## single Ge adatom on bare CoSi2(111), ending in a Si-Co-Si trilayer
r2SCAN+rVV10 results
d_min(adatom–Si) at the lowest-energy adsorption site: 2.62 Å
adsorption height at the most stable site, measured from the clean surface's topmost atom: 1.31 Å
q_Bader at the most stable adsorption site: 0.24 e
magnitude of the adatom's Hirshfeld magnetic moment (spin only) at the lowest-energy site: 0.00 μB

## reaction Mo((CH3)3CN)2(N(CH3)2)2* → Mo((CH3)3CN)2(CH3NCH2)(N(CH3)2)* + H* on Si-terminated tetragonal MoSi2(112) precovered with 1.8 (CH3)3CN per nm², slab cell with a surface area of 1.65 nm²
rev-vdW-DF2 results
remark: this method missed its lab check on clean surfaces' barriers; the barrier may be far too high, as the path may not begin at the reactant's lowest pose; the surface itself rearranges; only an estimate, as no saddle converged
TS energy vs. gas-phase reactant: -0.72 eV
change in transition-state energy from the clean surface, with both energies relative to the gas: 1.00 eV

## interstitial H near the Ge(110)/GeO2 interface, amorphous GeO2 layer, 5.6 Å away from interface 2, bonded to 1 oxygen atom(s) when the charge is +1 and 1 when it is -1
HSE06 results
remark: one site in one model; one charge is only metastable; its rebonding leaves an atom further out short of a bond; the H stays a proton, with its electrons on the stack's own atoms; this method missed its lab check; includes rebonding
E − Ev of Ge for the vertical 0 → +1 transition: -0.14 eV
reorganisation energy released in charge state +1 after vertical charge transition from 0: 0.95 eV
ΔQ between the relaxed geometries of charge states +1 and 0: 12.5 amu^½ Å

## substitutional N on an O site with added H near the amorphous Al2O3/amorphous InGaZn4O7 interface, distance from interface 1 into the amorphous InGaZn4O7: 6.4 Å
HSE06 results
remark: one site in one model; includes a wider rearrangement of the stack; an unsure charge correction; this method missed its lab check
thermodynamic charge-state transition energy (+6/+5) measured from the valence band top of amorphous InGaZn4O7: 1.23 eV
thermodynamic charge-state transition energy (+6/+3) measured from the valence band top of amorphous InGaZn4O7: 1.23 eV

## (001) facet of monoclinic-phase HfO2, fluorinated to 7.6 bridging F per nm², C atom (bonded to H, 2 C and Ru; one of 7 alike) of intact adsorbed Ru(EtCp)2, θ = 0.95 nm⁻²
r2SCAN on r2SCAN+rVV10 geometries results
remark: one of several forms of this termination; the surface is metastable, as it has a lower form
ground-state q_Bader(C): -0.04 e
Bader charge on C in the core-hole state, including the charge of the hole: -1.24 e
Bader electron gain ΔN of the adsorbate in response to core ionization (overestimates the transferred charge): 0.07
peak-to-peak variation of the initial-state carbon 1s shift among like atoms: 0.24 eV

## silicon-rich a-SiN:H ([H] = 13 at.%, cell composition Si52N56H16), reaction Si-H + HCl → Si-Cl + H2 of one molecule with one Si-H bond, at one 1.48 Å bond picked as typical, with the attacked Si bonded to 1 H, 2 N and 1 Si, and the leaving H to 1 Si, with the molecule beside it, before it reacts
r2SCAN+rVV10 results
remark: the glass is a bond-switching model
partial charge of the attacked silicon from Bader analysis: 2.06 e
Bader charge on the leaving H atom: -0.65 e
QTAIM charge of the molecule's Cl atom: -0.39 e
net Bader charge on the transferring H: 0.33 e

## gaseous SeH(NHtBu), name: (tert-butylamido)hydridoselenium
binary-encounter-Bethe (BEB) theory on Hartree-Fock orbitals with an ωB97M-V threshold results
remark: this method missed its lab check
total electron ionization (EI) cross-section maximum: 17.0 Å²

## amorphous In-Ga-Zn oxide (In:Ga:Zn = 2:1:3), O atom (neighbours Zn at 2.08 Å (which has 4 O), In at 2.11 Å (4 O), In at 2.11 Å (5 O), In at 2.35 Å (6 O); 1.98 Å from the defect) at an O vacancy (charge +2; the missing O was bonded to 2 In and 2 Zn; nearest metals Zn at 2.1 Å, In at 2.3 Å, In at 2.3 Å, Zn at 2.4 Å and Zn at 3.5 Å)
r2SCAN results
remark: such values missed their lab check; a learned potential made the glass
nuclear quadrupole coupling constant C_Q of ¹⁷O: 2.22 MHz
EFG asymmetry parameter η: 0.79

## cubic MgZn7Se8 (F-43m), point defect Sn(Zn), ordered-alloy cell, site 4b, Se coordination number 4, mean interatomic distance to these Se atoms 2.47 Å
r2SCAN results
no. of unpaired e⁻ (charge +2): 0.0
no. of unpaired e⁻ (charge +1): 1
no. of unpaired e⁻ (charge 0): 0.0
μ_Sn in the PAW sphere at defect charge state q = +1: 0.17 μB

## substitutional C on an O site with added H near the amorphous SiO2/amorphous InGaZnO4 interface, distance from interface 2 into the amorphous InGaZnO4: 2.2 Å
HISS results
remark: one site in one model; a metastable level in HSE06; the glass itself may hold the carrier; includes a wider rearrangement of the stack; the same calculation in HSE06 missed its lab check
thermodynamic charge-state transition energy (+2/+1) measured from the valence band top of amorphous InGaZnO4: 2.68 eV

## monoclinic BiSbTe3 (P2/m), point defect C(i), alloy with ordered site occupancies
r2SCAN+rVV10 results
remark: a lower state may be missing; the spin is unsure
no. of unpaired e⁻ (charge +3): 1
no. of unpaired e⁻ (charge +2): 0.0
no. of unpaired e⁻ (charge -2): 0.0

## oxidative addition reaction Ru(CH2CHCH2)2 + CH3OH → RuH(CH2CHCH2)2(CH3O) in the gas phase
transition-state theory with Eckart tunneling on ωB97M-V//ωB97X-D3(BJ) results
remark: this method missed its lab check on rates; may be far slower at low pressure
base-10 logarithm of the limiting high-pressure rate constant k∞ in cm³ molecule⁻¹ s⁻¹ at 100 °C: -19.1
base-10 logarithm of the limiting high-pressure rate constant k∞ in cm³ molecule⁻¹ s⁻¹ at 200 °C: -18.2
base-10 logarithm of the limiting high-pressure rate constant k∞ in cm³ molecule⁻¹ s⁻¹ at 300 °C: -17.6
base-10 logarithm of the limiting high-pressure rate constant k∞ in cm³ molecule⁻¹ s⁻¹ at 400 °C: -17.1

## reaction Cu(CH3CH(CH2)CH3)* + H* → Cu* + CH3CH(CH3)CH3* on Al/Cu-terminated θ-CuAl2(101)
harmonic transition-state theory on r2SCAN+rVV10//rev-vdW-DF2 results
remark: the same calculation in rev-vdW-DF2 missed its lab check on barriers; a bond is so stretched that an adsorbate may be little more than its pieces; the barrier may be far too high, as the path may not begin at the reactant's lowest pose; the path may not begin at the reactant's pose
log10 of the forward reaction rate per site in s⁻¹ at unit coverages and 200 °C: 0.4
log10 of the forward reaction rate per site in s⁻¹ at unit coverages and 300 °C: 2.7
log10 of the forward reaction rate per site in s⁻¹ at unit coverages and 400 °C: 4.2

## zinc-blende GeSi, point defect Co(Si), ordered model, charge q = 0, spin moment 1 μB per defect, n_def = 1×10²⁰ cm⁻³
HSE06 (partly with r2SCAN force constants) + T-matrix and Boltzmann transport results
remark: the same calculation in r2SCAN missed its lab check; leaves out scattering by the defect's spin or reorientation; rough, as its electronic state depends on the k-points; the real, disordered material conducts heat much less well
phonon thermal conductivity degradation (T = 300 K): 77 %
additional thermal resistivity at room temperature: 25 m K/kW

## one H2S molecule on free-standing nanoporous graphene (a C10 unit of two fused rings removed, 8 edge atoms each passivated by one H), at the vdW adsorption minimum
r2SCAN+rVV10 results
perpendicular distance d of the centre of mass from the sheet's central plane: 2.34 Å
in-plane radial distance r of the center of mass from the defect center: 0.83 Å
angle between the line from the molecule's S to the mean of its H and the normal that points away from the sheet: 97 degrees
Bader charge q of the molecule: 0.02 e
closest H···H contact between the molecule and the sheet: 2.61 Å
smallest separation between sulfur in the molecule and hydrogen in the sheet: 3.02 Å

## Rh(CH3)(PF3)2* on Rh(100)
RPBE//rev-vdW-DF2 results
remark: the same calculation in rev-vdW-DF2 missed its lab check; a bond is so stretched that an adsorbate may be little more than its pieces
formation energy relative to Rh(s), CH4(g), HF(g), PH3(g) and H2(g): -2.60 eV

## bare Ru(0001), one impact of a neutral 75 eV Ar atom, incident along the normal, aimed at a point 0.1 Å from the middle of the widest gap between the top atoms, on a line that passes 1.46 Å from Ru at the top and 1.58 Å from Ru at the top, slab at 0 K, depths below the host's highest atom, negative above it
r2SCAN molecular dynamics results
remark: one trajectory, not a mean
potential energy change at 112.4 fs: 51.96 eV
potential energy change at 154.4 fs: 37.31 eV
potential energy change at 664 fs: 14.03 eV

## inward diffusion of O at the TiN(100) surface, most weakly bound atom of a 5.6 atoms/nm² O adlayer (4 per cell), the rest remaining adsorbed, from its most stable subsurface site within 2.15 Å of the surface to its most stable site at a depth of 2.15–4.3 Å
rev-vdW-DF2 results
remark: not checked against measurements; a host atom moved far off its site; the saddle leads to a state with a displaced host atom; not the effective barrier, as the route passes a lower minimum that would trap the atom
transition-state energy relative to the initial state, excluding zero-point energy: 2.75 eV

## zircon-type HfSiO4, Al(Si)-Ti(Hf) complex, charge +1, spin 1, about C1 symmetry, nucleus: Al with 4 O at 1.69 to 1.80 Å, part of the defect, 1.8 Å from the atom with the most spin
HSE06 results
remark: the isotropic part lacks core polarization
isotropic hyperfine parameter a for ²⁷Al: -21.3 MHz
²⁷Al anisotropic hyperfine constant b (A∥ = a + 2b): 0.72 MHz

## amorphous In-Ga-Zn oxide (In:Ga:Zn = 3:2:1), O atom (bonded to 2 In and 2 Zn; to 2 In, 1 Ga and 2 Zn without the defect; 3.25 Å from the defect) at interstitial H (charge -1; as H on metal; nearest metals Zn at 1.8 Å, In at 1.8 Å, In at 2.7 Å, Zn at 3.3 Å and Zn at 3.3 Å)
HSE06 on r2SCAN geometries results
remark: such values missed their lab check; a learned potential made the glass; usually not the lowest form at this charge
nuclear quadrupole coupling constant C_Q of ¹⁷O: 1.66 MHz

## thermal ALD of HfSi on Si-terminated HfSi(210) (axes b < c < a) from Hf(N(CH3)2)4, then SiHCl3, then H2, doses: 10 Pa for 2 s then 100 Pa for 10 s then 100 Pa for 10 s, with 5 s purges
a mean-field microkinetic model on rev-vdW-DF2 (worse than guessing on published processes) results
remark: this model missed its lab check; growth from the precursor alone may be false; the model has no sink for the precursor's carbon, so any that stays limits growth; some by-products' volatility is assumed; whether it grows is reversed if a metal atom can join or leave the film with one halogen; saturation is unsure, as dense layers rebuild the surface; no growth of HfSi, with solid C favoured; that may be false, as this functional puts deposition too far uphill
net Hf GPC at 200 °C: 0.013 atoms/nm²
net Si GPC at 200 °C: 0.024 atoms/nm²

## vacancy-compensated Lu-doped Pca2₁ ZrO2, Lu on 6.25% of cation sites and vacancies on 1.56% of O sites, (001) film, equibiaxial strain +2%, one SQS realization (Zr30Lu2O63), lowest unconstrained path found for polarization switching in 32 f.u.
PBEsol results
remark: not checked against measurements; the path passes a structure below both polar states
energy barrier to polarisation reversal, ΔEb: 10.9 meV per formula unit

## hexagonal BeO (P6_3mc), WZ, (0001)[1-100] shear loading, other σij = 0
r2SCAN results
remark: this method missed its lab check
ideal shear strength (first maximum of the true stress): 27.5 GPa
ratio of ideal shear strength to shear modulus: 0.187

## Al at the Σ3 (112)[1-10] symmetric tilt grain boundary (coherent twin) in bcc W, substituting for W, 8.13 solute atoms per nm²
r2SCAN results
shortest aluminum-tungsten distance: 2.67 Å
minimum Al–Al separation: 2.74 Å
Q_Bader of solute Al: 1.47 e
expansion normal to the boundary relative to the clean boundary: -0.10 Å